- Al₂ScSi₂(0001) slab [P-3m1, trigonal], t_film = 18.5 Å: HSE12 work function 4.1 eV
- In₂Te, slab cut parallel to the (110) plane, film thickness ~12 Å: PBEsol work function 4.2 eV
- Al₄Pt₂Ti [R-3m, rhombohedral]: HSE06 net magnetic moment 0.2 μB per atom
- TlKCl₂ [R3m, rhombohedral]: r2SCAN theoretical band gap 4.2 eV